{"compound": "yttrium oxyhydroxide (YO(OH))", "space_group": "Pmn2₁", "method": "r2SCAN+rVV10", "heat of formation [eV per atom]": -2.9}
{"compound": "NiFeO(PO₄)", "space_group": "C2/c", "method": "PBE+U", "energy gain of the most stable altermagnetic configuration over the lowest non-altermagnetic one [meV per magnetic atom]": 13.1, "average AM spin splitting [eV]": 0.096, "maximum altermagnetic splitting ΔE_max [eV]": 0.42}
{"compound": "ScBeSi", "space_group": "I4₁md", "method": "r²SCAN", "magnetic moment per atom [μB/atom]": 0.0}
{"compound": "Mn₁₁SiO₂₄", "space_group": "Pmmm", "method": "r2SCAN+U", "magnetic moment per atom [μB/atom]": 0.1}
{"compound": "GdAcO₃", "space_group": "Pnma", "method": "PBEsol, quasi-harmonic to first order", "mean linear thermal expansivity at 300 K calculated with the PBEsol functional [ppm/K]": 6.7, "average linear thermal expansion coefficient from 300 to 1000 K calculated with PBEsol [ppm/K]": 7.5, "PBEsol Grüneisen parameter γ at 300 K": 1.18}
{"compound": "Li₂CdSn", "space_group": "P6₃/mmc", "method": "r²SCAN", "magnetic moment per atom [μB/atom]": 0.0}
{"compound": "cubic barium fluoride", "space_group": "Fm3̄m", "method": "r²SCAN", "heat of formation [eV per atom]": -4.2, "measured": "formation enthalpy -4.162 eV/atom (298 K)"}
{"compound": "BaBeSi₂Te₆", "space_group": "P1", "method": "r²SCAN", "magnetic moment per atom [μB/atom]": 0.0}